monoclinic Mo3CrCN3 (space group Pm, #6), under 6 GPa; SCAN; volume: 9.5 Å³ per atom
tetragonal HfO2 (space group P42/nmc, #137), (001) biaxial strain, ε_∥ = -1.5%, ε_⊥ = 0; HSE06@PBE; calculated smallest direct gap: 6.594 eV [measured: unstrained HfO2 (phase not stated): smallest direct gap = 5.9 eV]
hexagonal MgMn6Sn6 (space group P6/mmm, #191), ferromagnetic configuration; PBE; net moment: 1.02 μB per atom
CrW (space group Cmmm); PBE; volume: 14.1 Å³ per atom
orthorhombic ScNbH2 (space group Pmmm, #47); PBE; density of states within about 0.2 eV of the Fermi level: 0.463 states/eV per atom; mean Fermi velocity: 3.178 10⁵ m/s
hexagonal ErCo6Sn4Ge2 (space group P6/mmm, #191); PBE; energy of formation: -0.24 eV per atom
monoclinic Sc4InGaN6 (space group Pm, #6); PBEsol (remark: doubtful); hole mass (harmonic mean over directions): 0.571 m_e
monoclinic RuNi3Si4 (space group Pm, #6); PET-OMat-S (machine-learned potential); bulk modulus: 179 GPa